Calculated properties

With PBEsol + a wind-force scattering model, we obtain for the vacancy-mediated jump of one Ta solute atom into an adjacent vacant Ru site in Ru (No. 194) (2.64 Å jump with fractional vector 0.33, 0.67, 0.5) (remark: the same calculation in r2SCAN missed its lab check; its sign is often wrong in transition metals) an electron-wind parameter K = ρZ_wind for I ∥ jump vector, counted negative when the wind drives the atom along the electron flow of 107 μΩ-cm.

Calculations on an adlayer of atomic O on Co(0001) (0.85 nm² cell) with rev-vdW-DF2 yield a work function for an areal density of 9.4 adsorbates per nm² of 6.44 eV, a layer-averaged Bader charge of the adsorbates at a surface density of 9.4 nm⁻² of -0.82 e, a work function for an areal density of 11.8 adsorbates per nm² of 6.69 eV, a layer-averaged Bader charge of the adsorbates at a surface density of 11.8 nm⁻² of -0.78 e, a work function for an areal density of 14.1 adsorbates per nm² of 6.86 eV and a layer-averaged Bader charge of the adsorbates at a surface density of 14.1 nm⁻² of -0.74 e.

With HSE06 hybrid DFT, we obtain for the zinc-vacancy pair (Zn_Si–V_Si) in Si-I (in its lowest form at each charge) a lowest eigenvalue of the elastic dipole tensor in charge state -1, with the Fermi level at the VBM (positive for lattice expansion) of -23.8 eV, a median eigenvalue of P_ij for q = -1 and E_F = E_v (positive = lattice expansion) of -13.5 eV and a largest principal elastic dipole component, q = -1, Fermi level referenced to and set at the VBM (positive sign for lattice dilation) of -6.2 eV.

Calculations on a free-standing (001) film of 6 cation layers cut from polar orthorhombic (Pca21) HfO2 (polar axis c, 1×2 cell, with 2 × (OH⁻ added on the positive face and H⁺ added on the negative face), doped with 1 Ce for Hf per 52 Å² cell, dopants in the outermost cation layer at the polarization's negative face) with r2SCAN+rVV10 (remark: not checked against measurements) yield a solution energy (taking up fluorite CeO2 and giving off monoclinic HfO2) of -0.543 eV per Ce.

With r2SCAN meta-GGA, we obtain for an In atom (neighbours O at 2.07, 2.09, 2.11, 2.12 and 2.30 Å; nearest metal Zn at 3.02 Å; 5.78 Å from the defect) at an O vacancy holding one H (charge 0; as H on metal; the missing O was bonded to 1 Ga and 2 Zn; nearest metals Zn at 1.9 Å, Ga at 1.9 Å, Zn at 2.2 Å, Ga at 2.8 Å and Zn at 2.9 Å) in amorphous InGaZnO4 (remark: not checked against measurements; a learned potential made the glass; the structure isn't a minimum in HSE06; this method's Ga and In couplings were 30 to 70% too small in two measured radicals; the isotropic part lacks core polarization; this form is never the stable one in HSE06) a Fermi contact term for ¹¹⁵In of 36.3 MHz, a principal value of A(¹¹⁵In) with the smallest magnitude of 32.6 MHz, an intermediate-magnitude principal value of the ¹¹⁵In hyperfine tensor of 33.4 MHz and a ¹¹⁵In hyperfine coupling tensor principal component (largest in magnitude) of 43.0 MHz.

With HSE06-D3(BJ)//r2SCAN+rVV10, we obtain for the reaction O-H* + SiH3(NiPr2) → O-SiH2(NiPr2)* + H2 (first ligand exchange) on amorphous SiO2 with a surface OH density of 4.1 nm⁻² (1.45 nm² cell) (remark: not checked against measurements; includes a rearrangement after desorption; one patch of a glass that a learned potential made) a ΔE_des (gaseous product) of -0.22 eV.

Calculations on the initial uptake of tricarbonyl(trimethylenemethane)ruthenium after the inhibitor (dimethylamino)trimethylsilane (100 Pa; a full layer wherever it stays) on TiN(111) having a complete layer of O at the next N positions with H on one O in three, as against amorphous SiO2 with 4.1 OH/nm² (precursor at 10 Pa) with transition-state theory on r2SCAN+rVV10 (no better than guessing on published processes) (remark: this method missed its lab check on sticking probabilities; first steps on ideal surfaces, not a film's selectivity; one patch of a glass that a learned potential made; the limits are for a further step that takes 1 s or no time; the reference surface relaxed to a lower form; the slab has a lower form; this approach missed its lab check on selectivity; uptake on SiO2 is rough; uptake on oxidised TiN is rough) yield a lower-bound estimate of the decadic logarithm of the uptake-rate ratio of oxidised TiN to SiO2 at 150 °C of 18.7, a lower-bound estimate of the decadic logarithm of the uptake-rate ratio of oxidised TiN to SiO2 at 250 °C of 15.3, an upper limit of log10 of the uptake rate on oxidised TiN over that on SiO2 at 150 °C of 22.3 and an upper limit of log10 of the uptake rate on oxidised TiN over that on SiO2 at 250 °C of 20.2.

With PW6B95-D3(BJ)//ωB97X-D3(BJ), we obtain for the product complex of the gas-phase reaction Ti(N(CH3)2)4 + C6H5OH → Ti(OC6H5)(N(CH3)2)3 + HN(CH3)2 (singlet; second reactant: a molecular model of a phenolic hydroxyl; surface modeled: an oxidised carbon mask, or a resist) (remark: not checked against measurements) an enthalpy minus the summed enthalpies of the isolated reactants, all at 298 K of -117.0 kJ/mol.

Calculations on the gas-phase reaction Ru(chd)(CO)2 + SiH3OH → RuH(OSiH3)(chd)(CO)2 (second reactant: a molecular model of a lone silanol, in its smallest model; surface modeled: silica; chd: 1,3-cyclohexadiene) with transition-state theory with Eckart tunneling on r2SCAN-D4//ωB97X-D3(BJ) (remark: not checked against measurements) yield a log10(k_∞/cm³ molecule⁻¹ s⁻¹) at 100 °C of -24.7, a log10(k_∞/cm³ molecule⁻¹ s⁻¹) at 200 °C of -22.8, a log10(k_∞/cm³ molecule⁻¹ s⁻¹) at 300 °C of -21.5 and a log10(k_∞/cm³ molecule⁻¹ s⁻¹) at 400 °C of -20.5.

With transition-state theory on r2SCAN+rVV10, we obtain for the reaction MoO2Cl* + H2 → MoHO2* + HCl on amorphous MoO3 with 4.1 OH per nm² (a model of molybdenum's native oxide), carrying the product of O-H* + MoO2Cl2 → O-MoO2Cl* + HCl (1.46 nm² cell, gas at 10 Pa) (remark: not checked against measurements; an approximate top, which may be no true saddle; one patch of a glass that a learned potential made; the precursor's own reaction is doubtful; with estimated vibrations) a base-10 logarithm of the per-site net rate in s⁻¹ at 150 °C, assuming no competing reactions of -12.0, a base-10 logarithm of the per-site net rate in s⁻¹ at 250 °C, assuming no competing reactions of -9.2, a base-10 logarithm of the per-site net rate in s⁻¹ at 350 °C, assuming no competing reactions of -7.3 and a base-10 logarithm of the per-site net rate in s⁻¹ at 450 °C, assuming no competing reactions of -5.9.

Calculations on LaNiSi2 (No. 63) (r2SCAN structure, axes c < a < b) with LAK yield a ballistic conductance per unit area across the (111) plane of 0.529 ×10¹⁵ S/m².

With transition-state theory on optB88-vdW//r2SCAN+rVV10, we obtain for the reaction Mo(NtBu)2(NMe2)2 → Mo(NtBu)2(NMe2)* + NMe2* (with further changes of bonds; Mo(NtBu)2(NMe2)2 = bis(tert-butylimido)bis(dimethylamido)molybdenum) on Cu2O(100) with 5.6 bridging OH per nm² (a model of copper's native oxide) (1.43 nm² cell, gas at 10 Pa) (remark: r2SCAN+rVV10 missed its lab check on sticking probabilities; a lower path may exist; with estimated vibrations) a log10[k(250 °C)/s⁻¹] for the adsorbed precursor state reacting of 0.7.